Computed values

[a collision-limit estimate on ωB97M(2)//PBE0-D3(BJ)] gas-phase reaction MgCp(OEt) → MgCp + OEt (remark: not checked against measurements): upper limit of log10 k∞ (k∞ in s⁻¹) at 200 °C = -24.2, upper limit of log10 k∞ (k∞ in s⁻¹) at 300 °C = -16.7, upper limit of log10 k∞ (k∞ in s⁻¹) at 400 °C = -11.5
[a collision-limit estimate on PBE0-D3(BJ)] the gas-phase reaction TiCl(NMe2)3 → Ti(NMe2)3 + Cl (remark: not checked against measurements): upper limit of log10 k∞ (k∞ in s⁻¹) at 200 °C = -35.0, upper limit of log10 k∞ (k∞ in s⁻¹) at 300 °C = -25.9, upper limit of log10 k∞ (k∞ in s⁻¹) at 400 °C = -19.5
[a collision-limit estimate on PBE0-D3(BJ)] gas-phase reaction WF6(NHMe2) → WF6 + HNMe2 (remark: not checked against measurements; at the collision or kT/h limit): upper limit of log10 k∞ (k∞ in s⁻¹) at 300 °C = 13.1
[a collision-limit estimate on ωB97M-V//PBE0-D3(BJ)] gas-phase reaction GeCl3(OtBu) → GeCl3 + OtBu (remark: not checked against measurements): upper limit of log10 k∞ (k∞ in s⁻¹) at 200 °C = -19.6, upper limit of log10 k∞ (k∞ in s⁻¹) at 300 °C = -12.7, upper limit of log10 k∞ (k∞ in s⁻¹) at 400 °C = -7.9
[a collision-limit estimate on ωB97M(2)//PBE0-D3(BJ)] the gas-phase reaction TeCl(NHtBu) → TeCl + NHtBu (remark: not checked against measurements; spin-orbit coupling is treated only roughly): upper limit of log10 k∞ (k∞ in s⁻¹) at 200 °C = -6.8, upper limit of log10 k∞ (k∞ in s⁻¹) at 300 °C = -2.3, upper limit of log10 k∞ (k∞ in s⁻¹) at 400 °C = 0.8
[a collision-limit estimate on r2SCAN-D4//PBE0-D3(BJ)] gas-phase reaction Ta(NEt)Et3 → Ta(NEt)Et2 + Et (remark: not checked against measurements): upper limit of log10 k∞ (k∞ in s⁻¹) at 200 °C = -12.1, upper limit of log10 k∞ (k∞ in s⁻¹) at 300 °C = -6.6, upper limit of log10 k∞ (k∞ in s⁻¹) at 400 °C = -2.7
[a collision-limit estimate on ωB97M-V//PBE0-D3(BJ)] gas-phase reaction MgCp(nPr) → MgCp + nPr (remark: not checked against measurements): upper limit of log10 k∞ (k∞ in s⁻¹) at 200 °C = -10.1, upper limit of log10 k∞ (k∞ in s⁻¹) at 300 °C = -5.1, upper limit of log10 k∞ (k∞ in s⁻¹) at 400 °C = -1.6
[a collision-limit estimate on PBE0-D3(BJ)] gas-phase reaction ZnF → Zn + F (remark: not checked against measurements): upper limit of log10 k∞ (k∞ in s⁻¹) at 200 °C = -17.0, upper limit of log10 k∞ (k∞ in s⁻¹) at 300 °C = -11.5, upper limit of log10 k∞ (k∞ in s⁻¹) at 400 °C = -7.6
[a collision-limit estimate on PBE0-D3(BJ)] gas-phase reaction Ti(OMe)4(NHMe2) → Ti(OMe)4 + HNMe2 (remark: not checked against measurements; at the collision or kT/h limit): upper limit of log10 k∞ (k∞ in s⁻¹) at 200 °C = 13.0, upper limit of log10 k∞ (k∞ in s⁻¹) at 300 °C = 13.1
[a collision-limit estimate on CCSD(T)//PBE0-D3(BJ)] gas-phase reaction Si(NMe2)3 → Si(NMe2)2 + NMe2 (remark: not checked against measurements): upper limit of log10 k∞ (k∞ in s⁻¹) at 200 °C = -2.7, upper limit of log10 k∞ (k∞ in s⁻¹) at 300 °C = 1.1, upper limit of log10 k∞ (k∞ in s⁻¹) at 400 °C = 3.7
[a collision-limit estimate on r2SCAN-D4//PBE0-D3(BJ)] the gas-phase reaction AlCl3(NCMe) → AlCl3 + MeCN, NCMe: acetonitrile (remark: not checked against measurements): upper limit of log10 k∞ (k∞ in s⁻¹) at 200 °C = 3.9, upper limit of log10 k∞ (k∞ in s⁻¹) at 300 °C = 6.3, upper limit of log10 k∞ (k∞ in s⁻¹) at 400 °C = 7.9
[a collision-limit estimate on ωB97M-V//PBE0-D3(BJ)] gas-phase reaction Cr(PF3)5 → Cr(PF3)4 + PF3 (remark: not checked against measurements): upper limit of log10 k∞ (k∞ in s⁻¹) at 200 °C = 1.0, upper limit of log10 k∞ (k∞ in s⁻¹) at 300 °C = 4.0, upper limit of log10 k∞ (k∞ in s⁻¹) at 400 °C = 6.1
[a collision-limit estimate on r2SCAN-D4//PBE0-D3(BJ)] gas-phase reaction ZnMe(NSi2H6) → ZnMe + NSi2H6, NSi2H6: disilylamido (remark: not checked against measurements): upper limit of log10 k∞ (k∞ in s⁻¹) at 200 °C = -22.9, upper limit of log10 k∞ (k∞ in s⁻¹) at 300 °C = -15.7, upper limit of log10 k∞ (k∞ in s⁻¹) at 400 °C = -10.6
[a collision-limit estimate on PBE0-D3(BJ)] gas-phase reaction [InMe2(vinyl)]2 → 2 InMe2(vinyl) (remark: not checked against measurements; at the collision or kT/h limit): upper limit of log10 k∞ (k∞ in s⁻¹) at 400 °C = 13.1
[a collision-limit estimate on ωB97M(2)//PBE0-D3(BJ)] gas-phase reaction TiCpMe3 → TiCpMe2 + Me (remark: not checked against measurements): upper limit of log10 k∞ (k∞ in s⁻¹) at 200 °C = -8.2, upper limit of log10 k∞ (k∞ in s⁻¹) at 300 °C = -3.7, upper limit of log10 k∞ (k∞ in s⁻¹) at 400 °C = -0.6
[a collision-limit estimate on r2SCAN-D4//PBE0-D3(BJ)] gas-phase reaction HfH(OMe)3 → Hf(OMe)3 + H (remark: not checked against measurements): upper limit of log10 k∞ (k∞ in s⁻¹) at 200 °C = -17.1, upper limit of log10 k∞ (k∞ in s⁻¹) at 300 °C = -10.9, upper limit of log10 k∞ (k∞ in s⁻¹) at 400 °C = -6.6